Simulation summary

HSE06+D3 gives Al2GaSe3 [C2/m] a mean atomic volume of 26 Å^3/atom.
DFT-HSE06 predicts that Ca2 Cd1 P1 Sb1 [Cmc21] (-0.5% strain applied along the [100] axis) has a theoretical direct gap E_g,dir of 1.386 eV.
BEEF-vdW predicts that In1 Ir2 Nb2 [P4/mbm] has an electronic density of states near the Fermi level (within about 0.2 eV) of 0.594 states/eV per atom.
In the lab, unstrained Co (fcc, Fm-3m) shows a saturation moment per atom of 1.7 μB (approximate value). HISS predicts that Co [Fm-3m] (-3% uniaxial strain along [001], other dimensions held) has a magnetic moment of 1.8 μ_B/atom.
DFT-PBEsol gives CuCNSe [P63mc] a hole eff. mass (directional harmonic avg.) of 0.515 m0, a VRH shear modulus G of 14.85 GPa, an E_VRH of 40.35 GPa, an elastic constant C11 of 52.65 GPa and an elastic constant C12 of 32.00 GPa.
DFT-r2SCAN predicts that Fe5Ni2 [C2/m] has an electronic density of states near the Fermi level (within about 0.2 eV) of 0.677 states/eV per atom, a near-E_F spin polarization of -62.30 % and a largest on-site spin moment of 2.881 μB.
TM gives HgPbSe2 [P-4m2] an E_f of -0.2 eV/atom.
DFT-r2SCAN predicts that Au1 Ca2 P1 [Cmcm] has an E_f of -1.0 eV/atom.